Computed values

HSE06 hybrid DFT run on Be3Te2Cl2 (No. 122) finished: calculated minimum vertical gap between the valence and conduction bands = 3.76 eV